First-principles data

SevenNet-0+D3(BJ) (machine-learned potential) gives a N dopant on an O site (site 1 of 3) in cadmium monoxide in No. 160 (sublattice concentration 1/12) a substitutional energy of 4.27 eV.
SevenNet-0 (machine-learned potential) gives a Ga dopant on a Zn site in Mg5Ag5Zn2 in No. 12 (sublattice concentration 1/6) a substitutional energy of -0.23 eV.
PET-OMat-S (machine-learned potential) predicts that an Y dopant on a Ba site in BaCu2O2 in No. 141 (sublattice concentration 1/6) has a substitutional energy of -0.85 eV.
PBEsol gives a Mo dopant on a Sn site in rock-salt tin(II) selenide in No. 225 (sublattice concentration 1/16) (remark: doubtful) a substitutional energy of 2.27 eV.
PBEsol gives a Zn dopant on a Mg site (10-fold site) in BaMg9Al3 in No. 12 (sublattice concentration 1/36) a substitutional energy of -0.23 eV.
HSE06+D3(BJ) gives a Cl dopant on a Te site (site 2 of 2) in Ga8Te2Se5S in No. 1 (sublattice concentration 1/4) (remark: doubtful: it includes the strain energy of another functional's geometry) a substitutional energy of 0.15 eV.
PET-OMat-S (machine-learned potential) predicts that a Mn dopant on a Cd site (next to 1 Se and 3 Te) in Cd2Hg2SeTe3 in No. 6 (sublattice concentration 1/8) has a substitutional energy of 0.57 eV.
MS0 predicts that an In dopant on a Ga site in CaZn3Ga in No. 107 (sublattice concentration 1/5) (remark: doubtful: it includes the strain energy of another functional's geometry) has a substitutional energy of 0.37 eV.
rVV10 gives a vanadium dopant on a Mo site (site 1 of 3) in Mo3SnS7Te in No. 156 (sublattice concentration 1/9) a substitutional energy of -0.12 eV.
HSE06 predicts that a C dopant on a N site in filled β-Mn-type Mo3Ni2N (sublattice concentration 1/4) has a substitutional energy of 1.09 eV.
rev-vdW-DF2 gives I substituting for Br in Cs2PbGeBr6 in I4/mmm (1 in 18) (remark: doubtful: it includes the strain energy of another functional's geometry) a substitutional energy of 0.52 eV.
r2SCAN gives an Ag dopant on an In site (site 2 of 3) in MgLa2Zn3In4 in No. 21 (sublattice concentration 1/12) a substitutional energy of 0.42 eV.
r2SCAN+rVV10 gives a Li dopant on a Cu site in LaYPdCu in No. 216 (sublattice concentration 1/8) a substitutional energy of 0.38 eV.
r2SCAN predicts that a Sn dopant on an As site in tetragonal ADA (H6AsNO4) (sublattice concentration 1/4) (remark: doubtful: the cell's symmetry or starting geometry may have kept it from a lower structure) has a substitutional energy of 2.13 eV.
rev-vdW-DF2 gives a Mo dopant on a Nb site (site 5 of 5) in Nb2AsP in No. 5 (sublattice concentration 1/16) (remark: doubtful: it includes the strain energy of another functional's geometry) a substitutional energy of 0.98 eV.
r2SCAN+rVV10 gives a Se dopant on a Ge site in spinel nickel orthogermanate (sublattice concentration 1/8) a substitutional energy of 5.17 eV.
r2SCAN gives an Ir dopant on a Co site (next to 12 Co) in Co7Al in No. 225 (sublattice concentration 1/28) a substitutional energy of -0.01 eV.
HSE06+D3(BJ) predicts that a Sn dopant on a Se site in cinnabar-type mercury(II) selenide in No. 154 (sublattice concentration 1/12) (remark: doubtful: it includes the strain energy of another functional's geometry) has a substitutional energy of 1.76 eV.
PBEsol predicts that an Al dopant on a Ga site (8-fold site) in La2YPt4Ga3 in No. 21 (sublattice concentration 1/9) has a substitutional energy of 0.04 eV.
PET-MAD-S 1.6 (machine-learned potential) predicts that Cl substituting for Te (3-fold site) in In3Te4 in R-3m (1 in 16) (remark: doubtful: it includes the strain energy of another functional's geometry) has a substitutional energy of -1.09 eV.
r2SCAN+D3(BJ) gives Cu substituting for Mg in MgCd2HgTe4 in Pm (1 in 4) (remark: doubtful) a substitutional energy of 2.47 eV.
HSE06+D3(BJ) predicts that a Br dopant on a S site (site 3 of 4) in Sn5S8Se2 in No. 164 (sublattice concentration 1/24) (remark: doubtful: it includes the strain energy of another functional's geometry) has a substitutional energy of 0.44 eV.
SevenNet-l3i5 (machine-learned potential) predicts that In substituting for Pb (next to 1 Se and 5 Te) in Pb4SeTe3 in P-1 (1 in 16) has a substitutional energy of 0.29 eV.
r2SCAN+D4 gives a Ba dopant on a K site (site 1 of 2) in Cs3RbK2Sb2 in No. 156 (sublattice concentration 1/8) (remark: doubtful: it includes the strain energy of another functional's geometry) a substitutional energy of -0.40 eV.